formula, space group, system, functional, remark, result
LiLuSn, "P6_3mc, #186", r²SCAN geometry, HSE06, "this method found a gap on its coarse mesh, which may be false", "resistivity–mean free path product for transport along a, constant-λ approximation 53.7 ×10⁻¹⁶ Ω m²; (ρ₀λ)_c, constant mean free path 67.3 ×10⁻¹⁶ Ω m²; ρλ product (constant mean free path, from the direction-averaged conductivity) 57.6 ×10⁻¹⁶ Ω m²"
Ta2Be17, R-3m, r2SCAN structure, LAK, -, "resistivity–mean free path product for transport along a, constant-λ approximation 16.4 ×10⁻¹⁶ Ω m²; (ρ₀λ)_c, constant mean free path 14.4 ×10⁻¹⁶ Ω m²; ρλ product (constant mean free path, from the direction-averaged conductivity) 15.7 ×10⁻¹⁶ Ω m²"
LaZnSn, "P6_3/mmc, #194", r²SCAN geometry, LAK, -, "resistivity–mean free path product for transport along a, constant-λ approximation 67.8 ×10⁻¹⁶ Ω m²; (ρ₀λ)_c, constant mean free path 111 ×10⁻¹⁶ Ω m²; ρλ product (constant mean free path, from the direction-averaged conductivity) 78.0 ×10⁻¹⁶ Ω m²"
Ni2GeP, "Pbcm, #57", "r2SCAN-relaxed structure, c < b < a", PBEsol, -, "resistivity–mean free path product for transport along a, constant-λ approximation 12.2 ×10⁻¹⁶ Ω m²; ρ₀λ product along b (constant mean free path approximation) 8.92 ×10⁻¹⁶ Ω m²; (ρ₀λ)_c, constant mean free path 9.63 ×10⁻¹⁶ Ω m²; ρλ product (constant mean free path, from the direction-averaged conductivity) 10.1 ×10⁻¹⁶ Ω m²"
Ba2Pd, "Pnma, #62", "r2SCAN-relaxed structure, b < a < c", HSE06, -, "resistivity–mean free path product for transport along a, constant-λ approximation 28.1 ×10⁻¹⁶ Ω m²; ρ₀λ product along b (constant mean free path approximation) 32.9 ×10⁻¹⁶ Ω m²; (ρ₀λ)_c, constant mean free path 56.6 ×10⁻¹⁶ Ω m²; ρλ product (constant mean free path, from the direction-averaged conductivity) 35.9 ×10⁻¹⁶ Ω m²"
CrB-type HfNi, -, "at the r2SCAN equilibrium geometry, lattice constants ordered a < c < b", r2SCAN, -, "resistivity–mean free path product for transport along a, constant-λ approximation 11.7 ×10⁻¹⁶ Ω m²; ρ₀λ product along b (constant mean free path approximation) 14.7 ×10⁻¹⁶ Ω m²; (ρ₀λ)_c, constant mean free path 17.6 ×10⁻¹⁶ Ω m²; ρλ product (constant mean free path, from the direction-averaged conductivity) 14.2 ×10⁻¹⁶ Ω m²"
L12 Ni3Ge, "Pm-3m, #221", r²SCAN geometry, LAK, -, ρ₀λ product (constant mean free path approximation) 22.8 ×10⁻¹⁶ Ω m²
Pd3S, "Cmcm, #63", "r²SCAN geometry, b < c < a setting", HSE06, -, "resistivity–mean free path product for transport along a, constant-λ approximation 18.8 ×10⁻¹⁶ Ω m²; ρ₀λ product along b (constant mean free path approximation) 43.9 ×10⁻¹⁶ Ω m²; (ρ₀λ)_c, constant mean free path 39.2 ×10⁻¹⁶ Ω m²; ρλ product (constant mean free path, from the direction-averaged conductivity) 29.6 ×10⁻¹⁶ Ω m²"